compound, space group, system, theory, remark, result
single gas-phase pair of neutral Na and Ge atoms, -, "lowest-energy state found, with respect to the isolated atoms", scalar-relativistic Hartree-Fock, not checked against measurements, interatomic potential at 0.45 Å 962.4 eV; interatomic potential at 0.5 Å 709.6 eV; interatomic potential at 0.6 Å 416.8 eV; interatomic potential at 0.7 Å 255.8 eV; interatomic potential at 0.8 Å 152.9 eV; interatomic potential at 0.9 Å 92.40 eV
the gas-phase reaction Ni(dmap)2 + HF → NiF(dmap) + Hdmap, -, dmap: 1-dimethylamino-2-propoxo, r²SCAN-D4//PBE0-D3(BJ), not checked against measurements; a ground state's spin is unsure, enthalpy of reaction at 298 K 59.6 kJ mol⁻¹
gaseous NiCl2(NMe3)⁺, -, "quartet, in loosely held pieces, cation of: dichloro(trimethylamine)nickel", r²SCAN-D4//ωB97X-D3(BJ), "the doublet is spin-contaminated, so the true gap may differ much", Eel(doublet) − Eel(quartet) 0.58 eV
gaseous MoCp2Cl2, -, name: dichlorobis(cyclopentadienyl)molybdenum, binary-encounter-Bethe (BEB) theory on Hartree-Fock orbitals with an ωB97M-V threshold, not checked against measurements; Hartree-Fock's electronic state may differ from DFT's, total electron-impact ionization cross section at 8 eV 0.256 Å²; total electron-impact ionization cross section at 10 eV 1.02 Å²; total electron-impact ionization cross section at 12 eV 2.79 Å²; total electron-impact ionization cross section at 15 eV 6.72 Å²; total electron-impact ionization cross section at 20 eV 13.5 Å²; total electron-impact ionization cross section at 30 eV 23.3 Å²
wurtzite Al0.67Sc0.33N(0001) capacitor with short-circuited Pt(111) electrodes, -, "8 cation planes thick, ordered alloy with zigzag chains of the rarer cation, at +1% biaxial strain, fcc Pt strained to fit the film, abrupt single-domain model", TASK on r²SCAN+rVV10 geometries, the same calculation in r2SCAN+rVV10 missed its lab check; includes any change in the interface's bonding, n-type SBH difference between polarization states (away from minus toward the electrode) -0.22 eV
clean Ru(0001) surface after uptake of 23.8 F atoms/nm², -, 0.76 nm² surface cell, r²SCAN+rVV10, "a rebuilt layer, which a real surface needn't reach", "⟨q_Bader⟩ before modification, surface Ru sites taking up 1 added F -0.04 e; Q_Bader (mean, after modification) of surface Ru bonded to 1 added F 0.39 e; dbb(Ru–Ru), mean over intact back bonds, before modification, surface Ru bonded to 1 added F 2.657 Å; final mean length of surviving Ru–Ru back bonds at surface Ru coordinated by 1 added F 2.636 Å"
elementary step Mo(OH)Cl4* + H* → MoCl4* + H2O* on hexagonal MoSi2(10-11) with Si termination, -, -, rev-vdW-DF2, "this method missed its lab check; the surface itself rearranges; the saddle is only one stage's, and another may be higher; DFT didn't follow the whole path", activation energy relative to the separately adsorbed reactants 1.92 eV
one V atom on free-standing pristine monolayer 1T-PtS2, -, -, rev-vdW-DF2 on r²SCAN+rVV10 geometries, the same calculation in r2SCAN+rVV10 missed its lab check, depth of the deepest binding site below the free-atom energy (positive if bound) 5.06 eV; ETS − E_free atom for penetration through the sheet -3.36 eV
the second transition state in the aqueous cleavage of the Si-N bond of Si(OH)3-N(SiH3)2 (a cluster model of silicon nitride) by water (helped by NH3), -, "3 further explicit waters, etchant at 1 mol/L, associative path; at this point: Si-N breaks and H transfer", B3LYP-D4/C-PCM, -, r(Si–N_leaving) 1.973 Å; magnitude of the unstable-mode frequency 1165 1/cm
gaseous Co(SiH3)⁺, -, "quartet, cation of: (silyl)cobalt", ωB97X-D3(BJ), -, distance between Co and Si 2.461 Å
"amorphous mixed oxide of indium, gallium and zinc in the atomic proportions 5:1:6", -, "Ga atom (bonded to 4 O; 3.57 Å from the defect) at an O vacancy holding one H (charge -1; as H on metal; the missing O was bonded to 2 In and 2 Zn; nearest metals Zn at 2.0 Å, Zn at 2.1 Å, In at 2.1 Å, In at 2.3 Å and In at 3.7 Å)", HSE06 on r²SCAN geometries, "such values missed their lab check; a learned potential made the glass; metals trap two of the electrons, and in HSE06 such forms are almost never as stable as charge +1; includes a lasting rearrangement of the glass", ⁷¹Ga NMR quadrupolar coupling parameter C_Q 29.3 MHz
amorphous InGaZnO4 with 6.9 OH per nm², -, "Si atom (in C3H9Si; bonded to 3 C, and to O of the surface) of reacted SiMe3Cl (split into C3H9Si (on O) and Cl (on In)), coverage 0.86 per nm²", r²SCAN ΔSCF on r²SCAN+rVV10 geometries, "its lab check passed, but had no case like this; one small patch, and a learned potential made the glass; the surface is metastable, as it has a lower form; other products may be lower", binding energy Eb of the silicon 2p3/2 level with respect to the vacuum level of the surface without adsorbates (calibrated to one measured line) 106.14 eV
single gas-phase pair of neutral Co and Ag atoms, -, "head-on approach along the lowest potential curve found, at the stated c.m. energy", scalar-relativistic Hartree-Fock, not checked against measurements, distance of closest approach at 1 eV 2.160 Å; distance of closest approach at 3 eV 1.933 Å; distance of closest approach at 10 eV 1.646 Å; distance of closest approach at 30 eV 1.373 Å; distance of closest approach at 100 eV 1.076 Å; distance of closest approach at 300 eV 0.827 Å
CO adsorbed on Ni/Si-terminated NiSi(010) (axes b < a < c), -, -, detailed balance with unit sticking on RPBE//rev-vdW-DF2, the same calculation in rev-vdW-DF2 missed its lab check on binding energies, base-10 logarithm of the desorption rate constant in s⁻¹ at 200 °C 7.1; base-10 logarithm of the desorption rate constant in s⁻¹ at 300 °C 8.5; base-10 logarithm of the desorption rate constant in s⁻¹ at 400 °C 9.5
a-Ga-Zn-O (cation ratio Ga:Zn = 1:2), -, "O atom (bonded to 2 Ga and 1 Zn; 2.91 Å from the defect) at an O vacancy holding one H (charge +1; as H on metal; the missing O was bonded to 2 Ga and 2 Zn; nearest metals Ga at 1.7 Å, Zn at 2.5 Å, Zn at 2.7 Å, Zn at 3.4 Å and Ga at 3.6 Å)", r²SCAN, such values missed their lab check; a learned potential made the glass; includes a lasting rearrangement of the glass, C_Q(¹⁷O) 5.20 MHz; EFG asymmetry parameter η 0.45
gas-phase dissociative electron attachment e⁻ + BMe2(NHtBu) → BMe(NHtBu)⁻ + CH3, -, -, PBE0-D3(BJ)//ωB97X-D3(BJ), not checked against measurements, thermochemical threshold at 0 K 4.23 eV
β-Si3N4(0001) with 6.0 NH2/nm² and 6.0 NH/nm², -, "band of the bend of NH bonded to two Si (the lower in wavenumber of 2 such; one mode per cell) at the reacting site before the step N-H* + Hf(NMe2)4 → N-Hf(NMe2)3* + HNMe2, cell area 1.5 nm²", rev-vdW-DF2, such values missed their lab check in r2SCAN+rVV10, harmonic vibrational frequency 784 1/cm
polar orthorhombic (Pca21) HfO2 with Sr on 3.12% of the cation sites and compensating vacancies on 1.56% of the O sites, -, "(001) thin film, in-plane biaxial strain -3%, one Hf31SrO63 quasirandom supercell, homogeneous ferroelectric switching with the path passing through the tetragonal polymorph", HSE06 on r²SCAN+rVV10 geometries, not checked against measurements, activation barrier for ferroelectric switching 64.9 meV per formula unit
silicon, -, Cd_Si, DD-RSH-CAM, -, Cd–Si nearest-neighbour bond length for charge +1 2.49 Å; displacement of Cd from the lattice site in charge state +1 0.08 Å; Cd–Si nearest-neighbour bond length for charge 0 2.46 Å; displacement of Cd from the lattice site in charge state 0 0.07 Å; Cd–Si nearest-neighbour bond length for charge -1 2.46 Å; displacement of Cd from the lattice site in charge state -1 0.04 Å
"fluorinated rutile SnO2(110), with 4.7 terminal F and 4.7 bridging F per nm², after replacing 4.7 O per nm² by 2 F each", -, 1.29 nm² cell, r²SCAN+rVV10, "a rebuilt layer, which a real surface needn't reach; from a provisional projection; sensitive to the slab's thickness", "ICOHP(F-Sn), mean for added F bonded to 1 Sn -6.23 eV; mean fluorine–tin bond order (ICOBI) for added fluorine bound to 1 Sn 0.63"
4H-silicon carbide, -, "(Si_C–C_i) defect complex, 4H polytype, charge 0, C1 symmetry, atom: the defect's C, with 1 C and 3 Si as neighbours", r²SCAN, -, maximum eigenvalue of the atom's 3×3 on-site Hessian block (all other atoms frozen) 53.7 eV/Å²; middle eigenvalue of the on-site force-constant matrix with all other atoms held fixed 26.9 eV/Å²; on-site force constant along the softest direction (all other atoms fixed) 1.95 eV/Å²
gamma-CuBe, -, r2SCAN-optimized geometry, HSE, -, Sharvin conductance per unit area through the (001) plane 1.15 ×10¹⁵ S/m²; Sharvin conductance per unit area through the (110) plane 1.16 ×10¹⁵ S/m²; Sharvin conductance per unit area through the (111) plane 1.23 ×10¹⁵ S/m²
"amorphous mixed oxide of indium, gallium and zinc in the atomic proportions 5:1:3", -, "O atom (neighbours Ga at 1.86 Å (which has 4 O), Zn at 1.99 Å (4 O), In at 2.20 Å (6 O), In at 2.22 Å (5 O); 3.96 Å from the defect) at an O vacancy holding one H (charge +1; as H on metal; the missing O was bonded to 3 In and 1 Zn; nearest metals In at 2.0 Å, In at 2.2 Å, Zn at 2.2 Å, In at 2.7 Å and In at 3.5 Å)", r²SCAN, such values missed their lab check; a learned potential made the glass, C_Q(¹⁷O) -3.19 MHz; EFG asymmetry parameter η 0.23
monoclinic CuNbTe2, P21/m, r2SCAN-optimized geometry with lattice parameters b < a < c, r²SCAN+SOC, -, "product of bulk resistivity and electron mean free path ρ0λ (constant λ, conductivity averaged over directions) 44.5 ×10⁻¹⁶ Ω m²"